Calculated properties

| compound | space group | case | theory | remark | calculated minimum vertical band gap [eV] | lab value |
|---|---|---|---|---|---|---|
| copper bismuth sulfide CuBiS$_2$ | R$\bar{3}$m | - | PBEsol | doubtful: the gap is so narrow that the bands may be crossed or inverted | 0.736 | CuBiS2 (Pnma): band gap 1.65 eV (approximate value) |
| CsGeS$_5$Ta | P$\bar{1}$ | under biaxial strain of +3.6% in the (001) plane, other dimensions fixed | PBEsol | - | 1.130 | - |